DFT results

- Ti8WGa2 in C2/m: DFT-r2SCAN Ti 3d electron count per atom (filled states) 2.9, centre of gravity of the occupied Ti 3d states with respect to the Fermi energy -1.22 eV, W 5d electron count per atom (filled states) 5.2, centre of gravity of the occupied W 5d states with respect to the Fermi energy -1.65 eV, Ga 4s electron count per atom (filled states) 1.2, centre of gravity of the occupied Ga 4s states with respect to the Fermi energy -6.69 eV